DFT (LDA) predicts that bcc Ca has an electronic DOS in a window of about ±0.2 eV centered on the Fermi energy of 1.516 states/eV per atom and a direction-averaged ρλ of 21.13 10⁻¹⁶ Ω m². revPBE gives the scandium yttrium nitride ScYN2 (No. 156) a hole effective mass (harmonic mean over directions) of 0.489 m_0.